First-principles data

Si–Si bond oxidation by H2O2 in the presence of NH3 in water (Si(SiH3)(OH)2-SiH3 cluster model of Si), 3 extra explicit H2O, preassociated etchant at 1 mol/L, multistep oxidation / ωB97M-V/C-PCM//B3LYP-D4 (remark: this method missed its lab check) / ΔG_RC relative to isolated reactants (T = 25 °C): 20.0 kJ mol⁻¹ / Gibbs energy of activation Δ‡G for TS1 measured from the isolated reactants (formation of the Si-O bond, 25 °C): 54.6 kJ mol⁻¹ / ΔG of the adduct intermediate with respect to the separate reactants at 25 °C: 25.5 kJ mol⁻¹ / free energy of the second transition state (Si–O bond forming, Si–Si and O–O bonds breaking, hydrogen transfer) with respect to the isolated reactants at 25 °C: 43.4 kJ mol⁻¹ / G_rel of the product complex (25 °C, reference: infinitely separated reactants): -528.1 kJ mol⁻¹
OH⁻ attack on SiH2(SiH3)-H (a cluster representing silicon) with Si–H cleavage in water, 3 additional explicit water molecules, 1 M etchant, associative mechanism / ωB97M-V/C-PCM//B3LYP-D4 (remark: this method missed its lab check) / ΔG_RC relative to isolated reactants (T = 25 °C): 35.3 kJ mol⁻¹ / Gibbs energy of activation Δ‡G for TS1 measured from the isolated reactants (formation of the Si-O bond, 25 °C): 43.0 kJ mol⁻¹ / relative Gibbs energy of intermediate 1 (adduct, 25 °C, separated reactants = 0): 29.5 kJ mol⁻¹ / Gibbs free energy of TS2 (Si–H bond cleavage) relative to the separated reactants at 25 °C: 62.9 kJ mol⁻¹ / ΔG(IM2) relative to isolated reactants (bond cleaved, new group on central atom, T = 25 °C): 51.1 kJ mol⁻¹ / G_rel of the product complex (25 °C, reference: infinitely separated reactants): -61.9 kJ mol⁻¹
the aqueous cleavage of the Si-Si bond of Si(SiH3)(PH2)(OH)-SiH3 (a cluster model of silicon with phosphorus) by OH⁻, 3 further explicit waters, etchant at 1 mol/L, associative path / PBE0-D3(BJ)/SMD//B3LYP-D4 (remark: this method missed its lab check) / ΔG_RC relative to isolated reactants (T = 25 °C): -19.7 kJ mol⁻¹ / Gibbs energy of activation Δ‡G for TS1 measured from the isolated reactants (formation of the Si-O bond, 25 °C): 45.8 kJ mol⁻¹ / relative Gibbs energy of intermediate 1 (adduct, 25 °C, separated reactants = 0): 7.6 kJ mol⁻¹ / ΔG(separated reactants → TS2) for Si–Si bond cleavage at 25 °C: 27.9 kJ mol⁻¹ / ΔG(IM2) relative to isolated reactants (bond cleaved, new group on central atom, T = 25 °C): 2.7 kJ mol⁻¹ / ΔG(separated reactants → H-transfer TS3) at 25 °C: 4.5 kJ mol⁻¹
aqueous cleavage of the Si-H bond of Si(SiH3)(NH2)(OH)-H (a cluster model of silicon with nitrogen) by water, 3 additional explicit water molecules, pure water, associative mechanism / ωB97M-V/SMD//B3LYP-D4 (remark: this method missed its lab check) / ΔG_RC relative to isolated reactants (T = 25 °C): 17.3 kJ mol⁻¹ / free energy of TS1 with respect to the isolated reactants at 25 °C (Si–O formation with 2 H transfers): 60.8 kJ mol⁻¹ / ΔG of the adduct intermediate with respect to the separate reactants at 25 °C: -5.2 kJ mol⁻¹ / G_TS2 − ΣG(isolated reactants) at 25 °C (cleavage of the Si–H bond accompanied by 2 H transfers): 81.4 kJ mol⁻¹ / G_rel of the product complex (25 °C, reference: infinitely separated reactants): -90.0 kJ mol⁻¹
NH3-aided reaction of Si(NHSiH3)2F-NHSiH3 (SiN cluster model) with liquid water to break the Si-N bond, 3 additional explicit water molecules, 1 M etchant, associative mechanism / LC-ωPBE-D3(BJ)/SMD//B3LYP-D4 (remark: this method missed its lab check) / ΔG_RC relative to isolated reactants (T = 25 °C): 32.8 kJ mol⁻¹ / ΔG_TS1 referenced to the separate reactants (Si–O bond making and H transfer, T = 25 °C): 52.5 kJ mol⁻¹ / relative Gibbs energy of intermediate 1 (adduct, 25 °C, separated reactants = 0): 18.2 kJ mol⁻¹ / Gibbs free energy change from the isolated reactants to the second transition state (hydrogen transfer) at 25 °C: 33.2 kJ mol⁻¹ / free energy of intermediate 2 (an adduct) with respect to the isolated reactants at 25 °C: 15.2 kJ mol⁻¹ / TS3 free energy vs. free reactants (Si-N bond rupture, 25 °C): 21.0 kJ mol⁻¹
H3O⁺-assisted Ge–O cleavage by aqueous HF in Ge(OH)3-OSiH3 (a cluster model of oxidized SiGe), with 3 extra water molecules treated explicitly, 1 mol L⁻¹ preassembled etchant, via an associative pathway / DLPNO-CCSD(T)/CBS//B3LYP-D4 plus ωB97M-V/SMD solvation (remark: this method missed its lab check) / ΔG_RC relative to isolated reactants (T = 25 °C): 32.4 kJ mol⁻¹ / ΔG_TS1 referenced to the separate reactants (Ge–F bond making and H transfer, T = 25 °C): 47.4 kJ mol⁻¹ / relative Gibbs energy of intermediate 1 (adduct, 25 °C, separated reactants = 0): 45.9 kJ mol⁻¹ / free energy of intermediate 2 (an adduct) with respect to the isolated reactants at 25 °C: 31.3 kJ mol⁻¹ / TS3 free energy vs. free reactants (Ge-O bond rupture, 25 °C): 30.4 kJ mol⁻¹ / G_rel of the product complex (25 °C, reference: infinitely separated reactants): 25.3 kJ mol⁻¹
aqueous oxidation of the Si-Si bond of SiH(OSiH3)(SiH3)-SiH3 (a cluster model of silicon's native oxide) by HO2⁻, stepwise oxidative pathway, 1 M etchant, 3 added explicit waters / r2SCAN-D4/SMD//B3LYP-D4 (remark: this method missed its lab check) / ΔG_RC relative to isolated reactants (T = 25 °C): 22.5 kJ mol⁻¹ / Gibbs energy of activation Δ‡G for TS1 measured from the isolated reactants (formation of the Si-O bond, 25 °C): 26.9 kJ mol⁻¹ / ΔG of the adduct intermediate with respect to the separate reactants at 25 °C: -1.5 kJ mol⁻¹ / free energy of the second transition state (Si–O bond forming, Si–Si and O–O bonds breaking, hydrogen transfer) with respect to the isolated reactants at 25 °C: -13.3 kJ mol⁻¹ / G_rel of the product complex (25 °C, reference: infinitely separated reactants): -526.0 kJ mol⁻¹
aqueous oxidation of the Si-H bond of Si(SiH3)(PH2)(OH)-H (a cluster model of silicon with phosphorus) by HO2⁻, stepwise oxidative pathway, 1 M etchant, 3 added explicit waters / LC-ωPBE-D3(BJ)/SMD//B3LYP-D4 (remark: this method missed its lab check) / ΔG_RC relative to isolated reactants (T = 25 °C): -6.1 kJ mol⁻¹ / Gibbs energy of activation Δ‡G for TS1 measured from the isolated reactants (formation of the Si-O bond, 25 °C): 20.4 kJ mol⁻¹ / ΔG of the adduct intermediate with respect to the separate reactants at 25 °C: 5.1 kJ mol⁻¹ / Gibbs free energy of TS2 (H–O formation, Si–H and O–O cleavage, H transfer) relative to the separated reactants at 25 °C: 71.4 kJ mol⁻¹ / G_rel of the product complex (25 °C, reference: infinitely separated reactants): -456.1 kJ mol⁻¹
aqueous reaction Ge(OH)3-OH + HF (Ge-O bond cleavage), 3 additional explicit water molecules, 1 M etchant, associative mechanism / r2SCAN-D4/SMD//B3LYP-D4 (remark: this method missed its lab check) / ΔG_RC relative to isolated reactants (T = 25 °C): 15.2 kJ mol⁻¹ / free energy of TS1 with respect to the isolated reactants at 25 °C (Ge–F formation with 2 H transfers): 28.5 kJ mol⁻¹ / relative Gibbs energy of intermediate 1 (adduct, 25 °C, separated reactants = 0): 6.5 kJ mol⁻¹ / free energy of intermediate 2 (an adduct) with respect to the isolated reactants at 25 °C: 1.1 kJ mol⁻¹ / ΔG(INT3, adduct) vs. separated reactants at 25 °C: -3.5 kJ mol⁻¹ / TS3 free energy vs. free reactants (Ge-O bond rupture, 25 °C): 16.7 kJ mol⁻¹
Si–Ge bond oxidation by aqueous HO2⁻ in the Si(OSiH3)(GeH3)2-GeH3 cluster model of native-oxide-covered SiGe, stepwise oxidative pathway, 1 M etchant, 3 added explicit waters / ωB97M-V/C-PCM//B3LYP-D4 (remark: this method missed its lab check) / ΔG_RC relative to isolated reactants (T = 25 °C): 36.3 kJ mol⁻¹ / ΔG of the adduct intermediate with respect to the separate reactants at 25 °C: -11.6 kJ mol⁻¹ / G_rel of TS2 (Ge–O formation, Si–Ge and O–O scission, H-transfer, 25 °C, zero at isolated reactants): 6.0 kJ mol⁻¹ / G_rel of the product complex (25 °C, reference: infinitely separated reactants): -448.0 kJ mol⁻¹
the aqueous cleavage of the Si-O bond of Si(OH)3-OSi(OH)3 (a cluster model of SiO2) by HCl, 3 further explicit waters, etchant at 1 mol/L, its parts already together, associative path / ωB97M-V/C-PCM//B3LYP-D4 (remark: this method missed its lab check) / ΔG_RC relative to isolated reactants (T = 25 °C): -0.8 kJ mol⁻¹ / free energy of TS1 with respect to the isolated reactants at 25 °C (Si–Cl formation with 2 H transfers): 59.9 kJ mol⁻¹ / ΔG of the adduct intermediate with respect to the separate reactants at 25 °C: 59.0 kJ mol⁻¹ / Gibbs free energy of TS2 (Si–O bond cleavage) relative to the separated reactants at 25 °C: 75.8 kJ mol⁻¹ / G_rel of the product complex (25 °C, reference: infinitely separated reactants): 52.8 kJ mol⁻¹
Si(NH2)2F-NHSiH3 + NH3 reaction in water (Si–N bond breaking, silicon nitride cluster model), 3 additional explicit water molecules, 1 M etchant, associative mechanism / DLPNO-CCSD(T)/CBS//B3LYP-D4 plus ωB97M-V/SMD solvation (remark: this method missed its lab check) / ΔG_RC relative to isolated reactants (T = 25 °C): 32.9 kJ mol⁻¹ / relative Gibbs energy of intermediate 1 (adduct, 25 °C, separated reactants = 0): 33.4 kJ mol⁻¹ / Gibbs free energy change from the isolated reactants to the second transition state (hydrogen transfer) at 25 °C: 34.2 kJ mol⁻¹ / free energy of intermediate 2 (an adduct) with respect to the isolated reactants at 25 °C: -13.2 kJ mol⁻¹ / relative Gibbs energy of the third transition state (Si-N bond formation, 25 °C, separated reactants = 0): 53.8 kJ mol⁻¹ / ΔG(INT3, adduct) vs. separated reactants at 25 °C: 38.1 kJ mol⁻¹